Computed values

wurtzite GaN (space group P63mc), Fe on Ga's site next to Li on Ga's site, charge -2, spin 5/2, about Cs symmetry, nucleus: Ga with 4 N at 1.88 to 1.99 Å, 3.14 Å from the atom with the most spin, mean of 2 alike | DD-PBE0 on HSE06 geometries (remark: the isotropic part lacks core polarization) | ⁶⁹Ga isotropic hyperfine coupling: 17.3 MHz | axial hyperfine coupling constant b of ⁶⁹Ga (with A∥ = a + 2b): 1.51 MHz